Simulation summary

Formula & Case & Functional & Remark & Result \\
\hline
amorphous Ga-Zn oxide (Ga:Zn = 1:1) & defect-free, quenched sample 3 & r2SCAN ΔSCF & such values missed their lab check; a learned potential made the glass & Δ(ΔBE) vs. crystalline β-Ga$_{2}$O$_{3}$ (mean O 1s BE minus mean Ga 2p BE) 0.00 eV; change in the mean O 1s − Zn 2p binding energy difference relative to crystalline ZnO 0.03 eV \\
amorphous indium gallium zinc oxide with an atomic ratio of In:Ga:Zn = 1:1:4 & defect-free & LAK ΔSCF on r2SCAN geometries & such values missed their lab check; a learned potential made the glass & mean over 6 quenched samples of the change in the mean E$_{B}$(O 1s) − E$_{B}$(Ga 2p) relative to crystalline β-Ga$_{2}$O$_{3}$ -0.21 eV; ΔΔE_B(O 1s − Ga 2p), site mean, relative to crystalline β-Ga$_{2}$O$_{3}$, minimum of 6 quenched samples -0.44 eV; sample-minus-crystalline β-Ga$_{2}$O$_{3}$ shift in the mean O 1s − Ga 2p binding-energy difference, max over 6 quenched samples -0.11 eV; 1σ spread of the change in the mean binding energy difference (O 1s − Ga 2p) across 6 quenched samples 0.13 eV; Δ(mean ΔBE O 1s − In 3d) vs crystalline In$_{2}$O$_{3}$, mean of 6 quenched samples 0.12 eV; ΔΔE_B(O 1s − In 3d), atom-averaged, relative to crystalline In$_{2}$O$_{3}$, lowest of 6 quenched samples 0.03 eV \\